DFT results

- 15R-ZnS, copper atom occupying a zinc lattice site (CuZn), site 3a at 0 0 0: r2SCAN with HSE06 band edges (remark: further charges may be stable) transition level above valence band (0/-1) 1.20 eV, transition level below conduction band (0/-1) 2.22 eV; vs measured: ZnS (phase not stated): defect level above the valence band 1250 meV, or 1.25 eV (for Cu, acceptor)
- ScCuBaS₃ [Cmcm], scandium-on-copper antisite defect (ScCu): r2SCAN with HSE06 band edges (remark: further charges may be stable) transition level above valence band (+2/+1) 1.64 eV, transition level below conduction band (+2/+1) 0.13 eV, transition level above valence band (+1/0) 1.74 eV, transition level below conduction band (+1/0) 0.03 eV
- monoclinic ZrO2 [P21/c], Sn on Zr's site: HSE transition level above valence band (0/-2) 4.36 eV, transition level below conduction band (0/-2) 0.89 eV
- Zn₂BaO₃ [Immm], potassium atom occupying a barium lattice site (KBa): DD-RSH-CAM (remark: further charges may be stable) transition level above valence band (+1/-1) 0.47 eV, transition level below conduction band (+1/-1) 3.94 eV